When tetragonal Pd₇Ge₂Bi [I4/mmm, tetragonal] is calculated with r2SCAN meta-GGA (remark: metallic, and in good metals electrons carry most of the heat), the bulk over shear modulus is 3.51, the longitudinal sound speed is 4.31 km/s, the transverse sound speed is 1.96 km/s, the mean sound speed is 2.21 km/s, the Debye temperature is 257 K and the minimum lattice thermal conductivity is 0.70 W/(m K).
We ran r2SCAN meta-GGA on CaAl2Ge2 [P63/mmc] (remark: metallic, and in good metals electrons carry most of the heat) and found that its bulk over shear modulus is 1.76, its longitudinal sound speed is 5.50 km/s, its transverse sound speed is 3.13 km/s, its mean sound speed is 3.48 km/s, its Debye temperature is 371 K and its minimum lattice thermal conductivity is 0.84 W/(m K).
When tetragonal AgMgAsO₄ [I4̄, tetragonal] is calculated with r2SCAN meta-GGA, the bulk over shear modulus is 4.27, the longitudinal sound speed is 4.54 km/s, the transverse sound speed is 1.92 km/s, the mean sound speed is 2.17 km/s, the Debye temperature is 259 K and the minimum lattice thermal conductivity is 0.75 W/(m K).
We ran r2SCAN+rVV10 on monoclinic TiNbSe₄ [C2/m, monoclinic] (remark: metallic, and in good metals electrons carry most of the heat) and found that its bulk over shear modulus is 1.43, its longitudinal sound speed is 3.71 km/s, its transverse sound speed is 2.23 km/s, its mean sound speed is 2.47 km/s, its Debye temperature is 262 K and its minimum lattice thermal conductivity is 0.58 W/(m K).
We ran r2SCAN meta-GGA on cubic CuSb₂S₄ [Fd3̄m, cubic] (remark: metallic, and in good metals electrons carry most of the heat) and found that its bulk over shear modulus is 2.75, its longitudinal sound speed is 4.80 km/s, its transverse sound speed is 2.38 km/s, its mean sound speed is 2.67 km/s, its Debye temperature is 282 K and its minimum lattice thermal conductivity is 0.67 W/(m K).
We ran r2SCAN meta-GGA on hexagonal Sc₃IrGa₃Sn₂ [P6̄2m, hexagonal] (remark: metallic, and in good metals electrons carry most of the heat) and found that its bulk over shear modulus is 1.67, its longitudinal sound speed is 4.73 km/s, its transverse sound speed is 2.73 km/s, its mean sound speed is 3.03 km/s, its Debye temperature is 335 K and its minimum lattice thermal conductivity is 0.78 W/(m K).
When Sr3Se2S [Immm] is calculated with r2SCAN+rVV10, the bulk over shear modulus is 1.51, the longitudinal sound speed is 4.65 km/s, the transverse sound speed is 2.76 km/s, the mean sound speed is 3.05 km/s, the Debye temperature is 295 K and the minimum lattice thermal conductivity is 0.59 W/(m K).
When hexagonal Sc₂ZrZn₆ [P6/mmm, hexagonal] is calculated with r2SCAN meta-GGA (remark: metallic, and in good metals electrons carry most of the heat), the bulk over shear modulus is 1.46, the longitudinal sound speed is 5.41 km/s, the transverse sound speed is 3.24 km/s, the mean sound speed is 3.58 km/s, the Debye temperature is 414 K and the minimum lattice thermal conductivity is 1.0 W/(m K).